ωB97M-V//ωB97X-D3(BJ) gives the gas-phase dissociation SiCl2(NHMe2)⁻ (in loosely held pieces) → SiCl(NHMe2) + Cl⁻ (remark: not checked against measurements) a ΔE_diss(0 K) of 1.23 eV. ωB97M-V//ωB97X-D3(BJ) gives anion dissociation (TaCl4I⁻ → TaCl4 + I⁻, gas phase) (remark: not checked against measurements) a ΔE_diss(0 K) of 1.92 eV.